First-principles data

Q: What does r2SCAN+rVV10 give for Bi_{Ge} in monoclinic ZrBaGeO5 (C2/c, No. 15) (1/4 substitution)?
A: The substitution energy is 3.78 eV.

Task: estimate the PET-MAD-S 1.6 (machine-learned potential) result for Pd_{i} (q = 0) in trigonal lutetium palladium arsenide LuPdAs (P31m, No. 157) (27-site supercell, all Δμ = 0 relative to the elemental phases).
Answer: formation energy 2.03 eV

Task: estimate the r2SCAN result for Cd substituting for Ag in Ba4AgIn (P4/mmm) (1 in 4).
Answer: lattice constant a 4.230 Å, lattice constant c 15.71 Å, mean distance from the doped site to its 8 nearest neighbours 3.585 Å and change in volume per atom 0.904 %

Q: What does LDA give for a freestanding sheet of monoclinic MnTe2S6 (C2/m, No. 12) (thickness of 2 layers)?
A: The magnetic moment is 0.33 μB/atom.

Q: What does HSE06 give for Au_{Sn} (q = 0) in cubic AuCu4Sn intermetallic (F-43m, No. 216) (24-atom supercell)?
A: The density of states within about 0.4 eV of the Fermi level is 0.285 states/eV per atom.

Task: estimate the r2SCAN result for orthorhombic Ti2Ca2S3O3 (Fmm2, No. 42) (remark: doubtful).
Answer: hole mass (harmonic mean over directions) 0.541 m_e

Q: What does HSE06 give for the (10-10) surface of trigonal AgAl5 intermetallic (P-3m1, No. 164) (film 9.9 angstroms in thickness) (remark: doubtful: it includes the strain energy of another functional's geometry)?
A: The surface energy is 0.94 J/m2.

Task: estimate the GW (G0W0@PBE) result for triclinic Ag2B2SSe3 (P1, No. 1).
Answer: calculated band gap 2.46 eV

Task: estimate the TPSSh result for F_{i} (q = 0) in rhombohedral ruthenium silver bismuth oxide RuAgBi2O6 (R3, No. 146) (30-atom supercell) (remark: doubtful: the run may have ended in a false, metastable or unconverged electronic or spin state).
Answer: calculated gap between filled and empty levels 0.000 eV, net spin moment of the cell 6.001 μB and largest spin moment on one atom 1.856 μB

Q: What does PET-OMAD-S (machine-learned potential) give for a neutral Ta vacancy (next to 2 Mo and 6 W) in Ta6W5Mo (Immm) (24-atom cell, from the pure elements)?
A: The formation energy is 4.79 eV.

Task: estimate the r2SCAN+D3(BJ)-ATM result for B_{C} (6-fold site) in orthorhombic cesium carbide CsC (Pnma, No. 62) (1/16 substitution).
Answer: net spin moment of the cell 1 μB and largest spin moment on one atom 0.172 μB

Q: What does HSE06+D3 give for a freestanding sheet of monoclinic ordered ZrSe1.5Te0.5 (C2/m, No. 12) (1L nanosheet)?
A: The calculated band gap is 0.60 eV.

Q: What does LDA give for the (101) surface of tetragonal zirconium copper arsenide Zr4CuAs (P4/mcc, No. 124) (film 4.1 angstroms in thickness) (remark: doubtful: it includes the strain energy of another functional's geometry)?
A: The surface energy is 1.92 J/m2.

Q: What does PBEsol give for the (110) surface of monoclinic SrV2O6 (strontium metavanadate) (C2/m, No. 12) (film 6.7 angstroms in thickness)?
A: The electron affinity is 4.11 eV.

Q: What does r2SCAN+SOC give for monoclinic scandium hafnium zirconium nitride Sc3Hf2ZrN6 (C2/m, No. 12) (remark: doubtful: it includes the strain energy of another functional's geometry)?
A: The formation energy is -2.11 eV/atom.

Task: estimate the HSE06 result for In_{Ti} (q = 0) (11-fold site) in tetragonal Ti5InGa2 intermetallic (I4/mcm, No. 140) (32-atom supercell).
Answer: density of states within about 0.4 eV of the Fermi level 0.708 states/eV per atom

Task: estimate the r2SCAN result for V_{Ge} (q = 0) in rhombohedral magnesium rhodium germanide Mg3Rh3Ge (R-3m, No. 166) (28-atom supercell).
Answer: density of states within about 0.4 eV of the Fermi level 0.283 states/eV per atom

Q: What does HSE12s give for monoclinic TaNbCo2Cu2 intermetallic (Cm, No. 8)?
A: The density of states within about 0.4 eV of the Fermi level is 0.823 states/eV per atom.

Task: estimate the HSE06 result for a neutral Ag vacancy (4-fold site) in BaAg2CuF8 (I-4) (24-atom cell).
Answer: density of states within about 0.4 eV of the Fermi level 0.114 states/eV per atom, spin polarisation near the Fermi level -100 %, net spin moment of the cell 1 μB and largest spin moment on one atom 0.536 μB

Task: estimate the PBEsol result for the (110) surface of tetragonal Mg3HfAu4 intermetallic (P4/mmm, No. 123) (film 9.1 angstroms in thickness) (remark: doubtful).
Answer: density of states within about 0.2 eV of the Fermi level 0.562 states/eV per atom

Q: What does AM05 give for hexagonal yttrium palladium silicide YPd2Si (P6_3/mmc, No. 194)?
A: The density of states within about 0.2 eV of the Fermi level is 0.468 states/eV per atom.

Q: What does LDA give for a neutral Al vacancy (next to 10 Al and 2 Cu) in CuAl7 (P1) (32-atom cell, Al-rich) (remark: doubtful: it includes the strain energy of another functional's geometry)?
A: The formation energy is 0.80 eV.

Task: estimate the HSE06 result for the (100) surface of tetragonal Zr6PtPd intermetallic (I4/mmm, No. 139) (film 9.3 angstroms in thickness).
Answer: density of states within about 0.2 eV of the Fermi level 0.697 states/eV per atom

Task: estimate the r2SCAN result for a neutral Si vacancy (site 2 of 4) in WSi4C5 (R3m) (40-atom cell).
Answer: mean outward shift of the defect site's first shell of neighbours 0.217 Å and largest shift of a host atom 0.252 Å

Q: What does PET-OMat-S+D3(BJ) (machine-learned potential) give for Sr2Sc2Ag2TeSe5 (Cm)?
A: The volume is 23.9 Å³/atom.

Task: estimate the HSE06 result for tetragonal Hf2TaNi intermetallic (P4/mmm, No. 123).
Answer: calculated band gap 0.00 eV

Task: estimate the r2SCAN result for the (010) surface of orthorhombic gold zinc germanide Au4ZnGe (Fddd, No. 70) (film 11.3 angstroms in thickness).
Answer: density of states within about 0.2 eV of the Fermi level 0.389 states/eV per atom

Task: estimate the r2SCAN result for tetragonal yttrium cobalt phosphide YCo2P2 (P4/nmm, No. 129).
Answer: density of states within about 0.4 eV of the Fermi level 0.460 states/eV per atom, spin polarisation near the Fermi level -0.60 % and largest spin moment on one atom 0.791 μB

Q: What does r2SCAN give for V_{Ga} (q = 0) in monoclinic Al2Ga2P3As (C2, No. 5) (32-site supercell, all Δμ = 0 relative to the elemental phases) (remark: doubtful: it includes the strain energy of another functional's geometry)?
A: The formation energy is 4.68 eV.

Task: estimate the optB88-vdW result for Hf_{Sr} in tetragonal strontium yttrium selenide Sr4YSe5 (I4/m, No. 87) (1/16 substitution) (remark: doubtful: it includes the strain energy of another functional's geometry).
Answer: substitution energy 3.39 eV

Task: estimate the LDA result for the (001) surface of KAlS2 (C2/c) (7.6 Å film).
Answer: calculated band gap 2.95 eV

Task: estimate the PBEsol result for the (110) surface of tetragonal zirconium telluride Zr3Te (P4/mmm, No. 123) (film 7.8 angstroms in thickness).
Answer: density of states within about 0.2 eV of the Fermi level 1.258 states/eV per atom